Computed values

We ran WC on the (010) surface of TaRhGe (Pnma) (5.7 Å film) (remark: doubtful: it includes the strain energy of another functional's geometry) and found that its E_surf is 2.72 J/m2. We ran PET-OMat-S (machine-learned potential) on a (001)-oriented surface of EuIrSn2 (#63) (11.2 Å film) and found that its E_surf is 0.87 J/m2. We ran PET-MAD-S 1.6 (machine-learned potential) on a (110)-oriented surface of MgZrPd2 (#225) (9.2 Å film) and found that its E_surf is 1.35 J/m2. When a (010)-oriented surface of CdSiPAs (#9) (8.1 Å film) is calculated with r2SCAN+D3(BJ) (remark: doubtful: it includes the strain energy of another functional's geometry), the E_surf is 0.86 J/m2. When a (110)-oriented surface of SrCaAg (#12) (12.1 Å film) is calculated with DFT (r2SCAN), the E_surf is 0.62 J/m2. We ran DFT (PBEsol) on a (110)-oriented surface of W2MoGe2Si4 (#107) (4.6 Å film) and found that its E_surf is 2.23 J/m2. When a (11-20)-oriented surface of TiVMo2N4 (#156) (4.2 Å film) is calculated with r2SCAN+SOC (remark: doubtful: it includes the strain energy of another functional's geometry), the E_surf is 2.61 J/m2. We ran rev-vdW-DF2 on a (100)-oriented surface of TaNb2Mo3 (#35) (9.6 Å film) (remark: doubtful: it includes the strain energy of another functional's geometry) and found that its E_surf is 3.36 J/m2. We ran MS0 on a (110)-oriented surface of TaNbMoMn (#99) (6.6 Å film) (remark: doubtful: it includes the strain energy of another functional's geometry) and found that its E_surf is 2.88 J/m2. We ran PET-OMAD-S (machine-learned potential) on a (110)-oriented surface of Ta5Nb3 (#123) (4.6 Å film) and found that its E_surf is 2.38 J/m2. We ran r2SCAN+SOC on a (110)-oriented surface of Ag2GeTe3 (#36) (13.2 Å film) (remark: doubtful: it includes the strain energy of another functional's geometry) and found that its E_surf is 0.21 J/m2. We ran HSEsol on a (001)-oriented surface of HfCoSi2 (#63) (7.8 Å film) (remark: doubtful: it includes the strain energy of another functional's geometry) and found that its E_surf is 1.95 J/m2. We ran DFT (PBEsol) on a (010)-oriented surface of Ag2CuAl2 (#44) (7.5 Å film) and found that its E_surf is 1.35 J/m2. We ran HSEsol on a (001)-oriented surface of YNiAl3 (#62) (5.3 Å film) (remark: doubtful: it includes the strain energy of another functional's geometry) and found that its E_surf is 1.85 J/m2. When a (11-20)-oriented surface of MgScIr2Ga2 (#164) (6.5 Å film) is calculated with DFT (PBEsol), the E_surf is 1.72 J/m2. We ran SevenNet-0 (machine-learned potential) on a (001)-oriented surface of YScN2 (#141) (11.6 Å film) and found that its E_surf is 1.04 J/m2. When a (110)-oriented surface of Sr2AgGa (#123) (10.8 Å film) is calculated with DFT (r2SCAN), the E_surf is 0.50 J/m2. When a (100)-oriented surface of SrRu2SiP (#107) (8.2 Å film) is calculated with r2SCAN+D3(BJ)-ATM, the E_surf is 2.01 J/m2. When a (100)-oriented surface of LiCaBi (#62) (11.5 Å film) is calculated with hybrid DFT (HSE06), the E_surf is 0.85 J/m2. When a (100)-oriented surface of Ni6SnTeSe (#107) (5.6 Å film) is calculated with DFT (r2SCAN) (remark: doubtful: the cells may differ in a second way, such as a distortion that only some of them made, so their differences needn't come from the stated change), the E_surf is 1.00 J/m2. When a (100)-oriented surface of ZrMn2B2 (#139) (10.1 Å film) is calculated with HISS (remark: doubtful: it includes the strain energy of another functional's geometry), the E_surf is 1.73 J/m2. When the (11-20) surface of NaSe (P63/mmc) (9.3 Å film) is calculated with PET-OMAD-S (machine-learned potential), the E_surf is 0.37 J/m2. We ran DFT (r2SCAN) on a (100)-oriented surface of MnAuO3 (#11) (13.3 Å film) (remark: not the ground state) and found that its E_surf is 1.38 J/m2. When a (010)-oriented surface of Ti3Ru (#63) (13.3 Å film) is calculated with DFT (r2SCAN), the E_surf is 2.06 J/m2. When a (11-20)-oriented surface of LaAuAsH (#156) (10.8 Å film) is calculated with DFT (PBEsol), the E_surf is 0.89 J/m2. We ran hybrid DFT (HSE06) on a (111)-oriented surface of Sr2Ca6Ir (#225) (13.0 Å film) (remark: doubtful: it includes the strain energy of another functional's geometry) and found that its E_surf is 0.36 J/m2. When a (100)-oriented surface of LaO2 (#71) (11.1 Å film) is calculated with hybrid DFT (HSE06), the E_surf is 1.16 J/m2. We ran DFT (PBEsol) on a (10-10)-oriented surface of Ni3Ga2Al (#164) (10.5 Å film) and found that its E_surf is 1.78 J/m2. We ran SevenNet-l3i5 (machine-learned potential) on a (11-20)-oriented surface of Ba2AuO2Br (#166) (8.6 Å film) and found that its E_surf is 0.38 J/m2. When the (10-10) surface of In3PAs2 (P-3m1) (10.2 Å film) is calculated with DFT (PBEsol), the E_surf is 0.76 J/m2. When a (100)-oriented surface of MgZrRh (#62) (11.1 Å film) is calculated with SevenNet-0 (machine-learned potential), the E_surf is 1.76 J/m2. We ran DFT (PBEsol) on a (11-20)-oriented surface of In2Ga3PSb4 (#160) (4.3 Å film) and found that its E_surf is 0.36 J/m2.